HSE06 gives Sn₂GeTeSe₃ [P1] (P1 ordering, 46% unlike pairs) (remark: doubtful: it includes the strain energy of another functional's geometry) a formation energy of -0.2 eV/atom.